Calculated properties

| formula | system | functional | remark | result |
|---|---|---|---|---|
| AlCl3 on the (101) surface of α-cristobalite SiO2 carrying 4.9 Si–CH3 groups per nm² | not dissociated, surface concentration 0.61E14 cm-2 | CCSD(T)-corrected RPA+rSE//r2SCAN+rVV10 | not checked against measurements; counts from the monomer, though the vapour can be largely dimers | adsorption energy (negative if bound) -0.77 eV |
| a-InGaZnO4 | Ga atom (neighbours O at 1.79, 1.83 and 1.88 Å; nearest metal Zn at 2.91 Å; 1.81 Å from the defect) at an O vacancy (charge +1; the missing O was bonded to 1 In, 1 Ga and 1 Zn; nearest metals Ga at 1.8 Å, In at 2.1 Å, Zn at 2.7 Å, Zn at 3.0 Å and Ga at 3.4 Å) | HSE06 on r2SCAN geometries | a learned potential made the glass; this form is never the stable one in HSE06 | net s spin on the atom (in its PAW sphere) 0.043 electrons; net p spin on the atom (in its PAW sphere) 0.061 electrons; net d spin on the atom (in its PAW sphere) 0.016 electrons |
| CN(ads) on N-precovered Ru(0001) with an N areal density of 3.9 × 10^14 cm⁻² | slab area 1.02 × 10⁻¹⁴ cm² per cell | rev-vdW-DF2 | the search may have missed a lower arrangement of the layer | shortest bond from adsorbate C to surface Ru 1.98 Å; shortest bond from adsorbate N to surface Ru 2.35 Å; C-N bond length within the adsorbate 1.23 Å |